monoclinic (P21/c) Hf0.25Zr0.75O2 with Ga on 12.5% of the cation sites and compensating vacancies on 3.12% of the O sites, stress-free, one quasi-random Zr21Hf7Ga4O62 cell by r2SCAN+rVV10 → monoclinic cell angle 99.1 deg, volume/cation 34.46 Å3
(Sc, P) co-doped monoclinic HfO₂ (P21/c) with 3.12% Sc and 3.12% P on the cation sites, cell and ions relaxed to zero stress, single Hf₃₀ScPO₆₄ SQS cell by r2SCAN+rVV10 → monoclinic cell angle 99.1 deg, volume/cation 34.54 Å3